DFT results

[HSE06] rhombohedral WMoTe₄ (R3m): calculated band gap = 1.29 eV
[WC] orthorhombic Al₃P₂As (Imm2): calculated band gap = 1.35 eV
[SevenNet-l3i5 (machine-learned potential)] tetragonal CdZnSn₂Sb₄ (I4̄) (remark: without LO-TO splitting): highest zone-center phonon frequency = 164 cm-1
[PET-MAD-S 1.6+D3(BJ) (machine-learned potential)] Cs3AuBr2 (I4/mmm): bulk modulus = 12 GPa
[PBEsol] Zr3Hf2NbN6 (P3m1): bulk modulus = 283 GPa
[PET-OMAD-S (machine-learned potential)] monoclinic ZrTa₂Nb₂ (C2/m): volume = 18.3 Å³/atom
[HISS] 2H-CuGaO₂: calculated band gap = 3.39 eV; vs experiment: CuGaO2 (phase not stated): optical gap = 3.6 eV (direct absorption edge, at F and L points)
[PET-OMat-S (machine-learned potential)] cubic ScZrCo₄ (F4̄3m): formation energy = -0.34 eV/atom
[AM05] rhombohedral Sn₅SSe₂Te₂ (R3m) (remark: doubtful: it includes the strain energy of another functional's geometry): formation energy = -0.34 eV/atom
[PBEsol] trigonal Ca₂PH (P3̄m1): volume = 22.9 Å³/atom
[LDA] tetragonal Ga₂At₃ (I4₁/amd), under biaxial strain of -1.5% in the (110) plane: volume = 34.2 Å³/atom
[r²SCAN+rVV10] monoclinic Mg₆Hf₂ZrIn₃ (C2/m): volume = 20.9 Å³/atom